{"formula": "amorphous HfO2 with 6.7 OH/nm²", "case": "reaction O-H* + HfCp(OMe)3 → O-Hf(OMe)3* + CpH (HfCp(OMe)3 = (cyclopentadienyl)trimethoxohafnium) at a full inhibitor layer of acetic acid (bound by AcOH + OH* → C2H3O2* + H2O; 6.7 per nm²), less one molecule per cell,, at a gas pressure of 10 Pa, in a 1.19 nm² simulation cell", "xc": "transition-state theory on rev-vdW-DF2//r2SCAN+rVV10", "remark": "not checked against measurements; a surface atom is drawn up, over an unknown barrier; an unconfirmed saddle; one patch of a glass that a learned potential made; with estimated vibrations", "decadic logarithm of the rate coefficient in s⁻¹ for reaction out of the adsorbed state at 250 °C": -6.8}
{"formula": "bare TiN(100)", "case": "tricarbonyl(trimethylenemethane)ruthenium adsorbed on a full inhibitor layer of phenol (bound by phenol → C6H5O* + ½ H2; 5.6 per nm²), less one molecule per cell,, 1.78 nm² cell", "xc": "rev-vdW-DF2//r2SCAN+rVV10", "remark": "not checked against measurements", "molecular E_ads, negative for exothermic adsorption [eV]": -0.72}